Calculated properties

1. γ′-Co$_3$Ta: r2SCAN+rVV10 density of electronic states g(E) within roughly 0.2 eV on either side of the Fermi level 0.698 states/eV per atom, average Fermi velocity 3.008 10⁵ m/s
2. orthorhombic ordered SrTi$_{0.5}$Hf$_{0.5}$O$_3$ (space group Amm2), (001) in-plane biaxial strain of +1%: PBE a-axis length 8.081 Å, unit-cell parameter b 5.823 Å, lattice parameter c 5.777 Å, calculated density 6.079 g/cc, mean NN distance 2.093 Å, smallest first-neighbour distance of strontium 2.667 Å
3. orthorhombic ZnCdNiFe (space group Pmm2), (001) in-plane biaxial strain of +2.4%: PBE density of electronic states g(E) within roughly 0.2 eV on either side of the Fermi level 0.674 states/eV per atom, average Fermi velocity 3.240 10⁵ m/s, DOS spin polarization near E$_F$ -52.17 %, largest atomic spin magnetic moment 2.738 Bohr magnetons, strain energy 7.636 meV per atom, avg. in-plane stress (+ = tension) 3.410 GPa
4. orthorhombic VNb$_3$O$_8$ (space group Cmmm), +2.4% [001] uniaxial strain: r2SCAN density of electronic states g(E) within roughly 0.4 eV on either side of the Fermi level 0.300 states/eV per atom, DOS spin polarization near E$_F$ 74.35 %, largest atomic spin magnetic moment 2.238 Bohr magnetons, strain energy 5.202 meV per atom, applied uniaxial stress (σ > 0 for tension) 6.182 GPa